First-principles data

Q: What does r2SCAN give for clinosafflorite (cobalt diarsenide)?
A: The maximum directional lattice thermal conductivity at 300 K from the Boltzmann transport equation with r2SCAN is 31.00 W/m·K.

Task: estimate the r2SCAN result for NdSeF [P4/nmm].
Answer: maximum directional lattice thermal conductivity at 300 K from the Boltzmann transport equation with r2SCAN 4.77 W/m·K

Q: What does r2SCAN+rVV10 give for Cs2P2S6 [Immm]?
A: The maximum directional lattice thermal conductivity at 300 K from the Boltzmann transport equation with r2SCAN is 1.08 W/m·K.

Q: What does r2SCAN+rVV10 give for PSe2 [P21]?
A: The maximum directional lattice thermal conductivity at 300 K from the Boltzmann transport equation with r2SCAN is 1.22 W/m·K.

Q: What does r2SCAN give for Th2S3-type titanium(III) oxide [Pnma]?
A: The maximum directional lattice thermal conductivity at 300 K from the Boltzmann transport equation with r2SCAN is 26.09 W/m·K.

Q: What does r2SCAN give for U3Pb8Te5O32 [P-1]?
A: The maximum directional lattice thermal conductivity at 300 K from the Boltzmann transport equation with r2SCAN is 1.69 W/m·K.

Task: estimate the r2SCAN result for AlInCu2Se4 [I-4].
Answer: maximum directional lattice thermal conductivity at 300 K from the Boltzmann transport equation with r2SCAN 5.28 W/m·K

Task: estimate the r2SCAN result for gallium vanadate (GaVO4) [Cmcm] (temperature: 300).
Answer: maximum directional lattice thermal conductivity at 300 K from the Boltzmann transport equation with r2SCAN 15.22 W/m·K, isotropic average of the lattice thermal conductivity tensor at 300 K without isotopic disorder (phonon Boltzmann equation, r2SCAN meta-GGA) 12.77 W/m·K, four-phonon contribution to the total scattering rate of heat-carrying phonons at 300 K (BTE, r2SCAN) 3.7 %, thermal-conductivity-weighted median phonon mean free path at 300 K from r2SCAN BTE calculations 55.1 nm, r2SCAN phonon thermal conductivity in the a direction at 300 K from Boltzmann transport theory 15.22 W/m·K and b-axis lattice thermal conductivity at 300 K from the Boltzmann transport equation with r2SCAN 11.80 W/m·K

Task: estimate the r2SCAN+rVV10 result for ScBiO4 [P2/c].
Answer: maximum directional lattice thermal conductivity at 300 K from the Boltzmann transport equation with r2SCAN 12.56 W/m·K

Task: estimate the r2SCAN result for In2GeTe [I-42d].
Answer: maximum directional lattice thermal conductivity at 300 K from the Boltzmann transport equation with r2SCAN 5.70 W/m·K

Task: estimate the r2SCAN result for MoMg3O6 [R-3] (temperature: 300).
Answer: maximum directional lattice thermal conductivity at 300 K from the Boltzmann transport equation with r2SCAN 3.34 W/m·K, isotropic average of the lattice thermal conductivity tensor at 300 K without isotopic disorder (phonon Boltzmann equation, r2SCAN meta-GGA) 3.26 W/m·K, four-phonon contribution to the total scattering rate of heat-carrying phonons at 300 K (BTE, r2SCAN) 9.8 %, thermal-conductivity-weighted median phonon mean free path at 300 K from r2SCAN BTE calculations 20.3 nm, r2SCAN phonon thermal conductivity in the a direction at 300 K from Boltzmann transport theory 3.34 W/m·K and b-axis lattice thermal conductivity at 300 K from the Boltzmann transport equation with r2SCAN 3.34 W/m·K

Task: estimate the r2SCAN+rVV10 result for SnCd2GeP4 [I-4].
Answer: maximum directional lattice thermal conductivity at 300 K from the Boltzmann transport equation with r2SCAN 13.74 W/m·K

Task: estimate the r2SCAN result for pyrite-type GeN2.
Answer: maximum directional lattice thermal conductivity at 300 K from the Boltzmann transport equation with r2SCAN 77.26 W/m·K

Task: estimate the r2SCAN result for Y2CaO4 [Fd-3m].
Answer: maximum directional lattice thermal conductivity at 300 K from the Boltzmann transport equation with r2SCAN 16.61 W/m·K

Task: estimate the r2SCAN result for ZnCuAgSiSe4 [I-4].
Answer: maximum directional lattice thermal conductivity at 300 K from the Boltzmann transport equation with r2SCAN 1.64 W/m·K

Task: estimate the r2SCAN+rVV10 result for BaSe2S [P-421m].
Answer: maximum directional lattice thermal conductivity at 300 K from the Boltzmann transport equation with r2SCAN 1.38 W/m·K

Task: estimate the r2SCAN result for ordered Cd0.8Zn0.2O [I-4].
Answer: maximum directional lattice thermal conductivity at 300 K from the Boltzmann transport equation with r2SCAN 7.97 W/m·K

Task: estimate the r2SCAN result for Zn3BeS4 [R3m].
Answer: maximum directional lattice thermal conductivity at 300 K from the Boltzmann transport equation with r2SCAN 19.16 W/m·K

Task: estimate the r2SCAN+rVV10 result for CaBi2Te4 [R-3m].
Answer: maximum directional lattice thermal conductivity at 300 K from the Boltzmann transport equation with r2SCAN 2.76 W/m·K

Q: What does r2SCAN give for Sc2SiSe [I41/amd] (temperature: 300) (remark: without scattering by electrons; metallic, and in good metals electrons carry most of the heat; the lattice part leaves out scattering by electrons, so may be too high)?
A: The maximum directional lattice thermal conductivity at 300 K from the Boltzmann transport equation with r2SCAN is 23.78 W/m·K, the isotropic average of the lattice thermal conductivity tensor at 300 K without isotopic disorder (phonon Boltzmann equation, r2SCAN meta-GGA) is 22.47 W/m·K, the r2SCAN phonon thermal conductivity in the a direction at 300 K from Boltzmann transport theory is 23.78 W/m·K, the b-axis lattice thermal conductivity at 300 K from the Boltzmann transport equation with r2SCAN is 23.78 W/m·K and the lattice contribution to the c-axis thermal conductivity at 300 K from Boltzmann transport theory at the r2SCAN level is 16.22 W/m·K.

Q: What does r2SCAN give for AlCd2CuS4 [I-4] (temperature: 300)?
A: The maximum directional lattice thermal conductivity at 300 K from the Boltzmann transport equation with r2SCAN is 5.66 W/m·K, the isotropic average of the lattice thermal conductivity tensor at 300 K without isotopic disorder (phonon Boltzmann equation, r2SCAN meta-GGA) is 5.51 W/m·K, the four-phonon contribution to the total scattering rate of heat-carrying phonons at 300 K (BTE, r2SCAN) is 17.5 %, the thermal-conductivity-weighted median phonon mean free path at 300 K from r2SCAN BTE calculations is 165.9 nm, the r2SCAN phonon thermal conductivity in the a direction at 300 K from Boltzmann transport theory is 5.66 W/m·K and the b-axis lattice thermal conductivity at 300 K from the Boltzmann transport equation with r2SCAN is 5.66 W/m·K.

Task: estimate the r2SCAN result for GaGeO3 [P-31m].
Answer: maximum directional lattice thermal conductivity at 300 K from the Boltzmann transport equation with r2SCAN 30.10 W/m·K

Q: What does r2SCAN+rVV10 give for SnGa4Sb2Te [I-4] (temperature: 300, grain: 20)?
A: The maximum directional lattice thermal conductivity at 300 K from the Boltzmann transport equation with r2SCAN is 13.32 W/m·K, the isotropic average of the lattice thermal conductivity tensor at 300 K without isotopic disorder (phonon Boltzmann equation, r2SCAN meta-GGA) is 13.34 W/m·K, the four-phonon contribution to the total scattering rate of heat-carrying phonons at 300 K (BTE, r2SCAN) is 12.0 %, the thermal-conductivity-weighted median phonon mean free path at 300 K from r2SCAN BTE calculations is 165.3 nm, the r2SCAN phonon thermal conductivity in the a direction at 300 K from Boltzmann transport theory is 13.32 W/m·K and the b-axis lattice thermal conductivity at 300 K from the Boltzmann transport equation with r2SCAN is 13.32 W/m·K.

Task: estimate the r2SCAN result for MoYB4 [Pbam].
Answer: maximum directional lattice thermal conductivity at 300 K from the Boltzmann transport equation with r2SCAN 48.84 W/m·K

Task: estimate the r2SCAN result for chalcopyrite magnesium silicon phosphide [I-42d].
Answer: maximum directional lattice thermal conductivity at 300 K from the Boltzmann transport equation with r2SCAN 26.69 W/m·K

Q: What does r2SCAN give for Be2ZnTe3 [Imm2] (temperature: 300)?
A: The maximum directional lattice thermal conductivity at 300 K from the Boltzmann transport equation with r2SCAN is 23.50 W/m·K, the isotropic average of the lattice thermal conductivity tensor at 300 K without isotopic disorder (phonon Boltzmann equation, r2SCAN meta-GGA) is 22.30 W/m·K, the four-phonon contribution to the total scattering rate of heat-carrying phonons at 300 K (BTE, r2SCAN) is 7.7 %, the thermal-conductivity-weighted median phonon mean free path at 300 K from r2SCAN BTE calculations is 144.5 nm, the r2SCAN phonon thermal conductivity in the a direction at 300 K from Boltzmann transport theory is 23.50 W/m·K and the b-axis lattice thermal conductivity at 300 K from the Boltzmann transport equation with r2SCAN is 17.62 W/m·K.

Task: estimate the r2SCAN+rVV10 result for Cu2MgSnSe4 [I-4].
Answer: maximum directional lattice thermal conductivity at 300 K from the Boltzmann transport equation with r2SCAN 4.72 W/m·K

Q: What does r2SCAN give for Zn2PN3 [Cmc21]?
A: The maximum directional lattice thermal conductivity at 300 K from the Boltzmann transport equation with r2SCAN is 33.76 W/m·K and the increase in κL from natural abundance to isotopically pure at 300 K in r2SCAN is 4.73 %.

Task: estimate the r2SCAN+rVV10 result for La3AlTe6 [Cmc21].
Answer: maximum directional lattice thermal conductivity at 300 K from the Boltzmann transport equation with r2SCAN 1.65 W/m·K

Q: What does r2SCAN+rVV10 give for SiTe [R3m] (temperature: 300) (remark: without scattering by electrons)?
A: The maximum directional lattice thermal conductivity at 300 K from the Boltzmann transport equation with r2SCAN is 7.09 W/m·K, the isotropic average of the lattice thermal conductivity tensor at 300 K without isotopic disorder (phonon Boltzmann equation, r2SCAN meta-GGA) is 6.59 W/m·K, the r2SCAN phonon thermal conductivity in the a direction at 300 K from Boltzmann transport theory is 7.09 W/m·K, the b-axis lattice thermal conductivity at 300 K from the Boltzmann transport equation with r2SCAN is 7.09 W/m·K and the lattice contribution to the c-axis thermal conductivity at 300 K from Boltzmann transport theory at the r2SCAN level is 5.16 W/m·K.

Q: What does r2SCAN give for Cd2SiS4 [I-42m]?
A: The maximum directional lattice thermal conductivity at 300 K from the Boltzmann transport equation with r2SCAN is 5.42 W/m·K, the isotropic average of the lattice thermal conductivity tensor at 300 K without isotopic disorder (phonon Boltzmann equation, r2SCAN meta-GGA) is 4.35 W/m·K, the four-phonon contribution to the total scattering rate of heat-carrying phonons at 300 K (BTE, r2SCAN) is 18.8 %, the thermal-conductivity-weighted median phonon mean free path at 300 K from r2SCAN BTE calculations is 147.0 nm, the r2SCAN phonon thermal conductivity in the a direction at 300 K from Boltzmann transport theory is 3.74 W/m·K and the b-axis lattice thermal conductivity at 300 K from the Boltzmann transport equation with r2SCAN is 3.74 W/m·K.

Q: What does r2SCAN give for Cu2ZnSiTe3S [Cm]?
A: The maximum directional lattice thermal conductivity at 300 K from the Boltzmann transport equation with r2SCAN is 6.40 W/m·K.